Calculated properties

Task: estimate the DFT (r2SCAN) result for the Mn-Rh-Pd compound Mn5RhPd2 (space group No. 166).
Answer: mean atomic volume 14.7 Å³/atom

Task: estimate the DFT (r2SCAN) result for Na6PdI8 (sodium palladium iodide) (space group No. 225).
Answer: mean atomic volume 34.9 Å³/atom